DFT results

adsorbate-free Ta(110) surface, ordered monolayer of the phosphonic acid C12H27O3P (R-PO(OH)2 → RPO3H* + ½ H2, R = dodecyl), 5.21 × 10¹⁴ molecules/cm², 2 per cell
functional: rev-vdW-DF2
number of adsorbate–surface bonds averaged over the molecules: 3 per molecule

adsorbate-free Ir(111) surface, ordered monolayer of the sulfonic acid C6H6O3S (R-SO3H → RSO3* + ½ H2, R = phenyl), 5.24 × 10¹⁴ molecules/cm², 2 per cell
functional: rev-vdW-DF2
number of adsorbate–surface bonds averaged over the molecules: 3 per molecule
average O(molecule)–Ir(surface) bond distance: 2.25 Å